DFT results

| crystal | case | functional | remark | result |
|---|---|---|---|---|
| bare Ru(0001) | reaction CoCp2 → C10H9Co* + H* (by C-H scission; CoCp2 = bis(cyclopentadienyl)cobalt) at a full inhibitor layer of bis(dimethylamino)dimethylsilane (bound by SiMe2(NMe2)2 → SiC6H17N2* + ½ H2; 1.9 per nm²), 1.57 nm² cell | r2SCAN+rVV10 | the inhibitors move aside, over an unknown barrier | net Bader charge of the reacting Ru atom at the TS 0.09 e; net Bader charge of the reacting C atom at the TS -0.28 e; net Bader charge of the reacting H atom at the TS -0.04 e |
| bare Co(0001) slab | reaction Ru(chd)(CO)3 → Ru(chd)(CO)2* + CO* (Ru(chd)(CO)3 = tricarbonyl(1,3-cyclohexadiene)ruthenium), A = 0.84 nm² per cell | r2SCAN+rVV10 | a structure isn't fully relaxed | net Bader charge of the reacting Ru atom at the TS 0.61 e; net Bader charge of the reacting C atom at the TS 0.55 e |
| disordered RuO2 layer on Ru(0001), with 3.8 OH per nm² (a model of ruthenium's native oxide) | reaction Zr(NMe2)4 → C8H23N4Zr* + H* (by C-H scission; Zr(NMe2)4 = tetrakis(dimethylamido)zirconium), 1.57 nm² cell | r2SCAN+rVV10 | its electronic state is in doubt; one patch of a glass that a learned potential made | net Bader charge of the reacting Ru atom at the TS 1.06 e; net Bader charge of the reacting O atom at the TS -0.94 e; net Bader charge of the reacting C atom at the TS 0.39 e; net Bader charge of the reacting H atom at the TS 0.30 e |
| bare W(110) slab | reaction Ru(acac)3 → Ru(acac)2* + acac* (Ru(acac)3 = tris(acetylacetonato)ruthenium), A = 1.48 nm² per cell | r2SCAN+rVV10 | a structure isn't fully relaxed | net Bader charge of the reacting Ru atom at the TS 0.68 e |
| bare Cu(111) slab | reaction Ru(chd)(CO)3 → Ru(CO)3* + chd* (Ru(chd)(CO)3 = tricarbonyl(1,3-cyclohexadiene)ruthenium) at a full inhibitor layer of 3-hexyne (bound by hexyne → C6H9* + ½ H2; 2.7 per nm²), less one molecule per cell,, A = 1.48 nm² per cell | r2SCAN+rVV10 | the inhibitors move aside, over an unknown barrier | net Bader charge of the reacting Ru atom at the TS 0.49 e |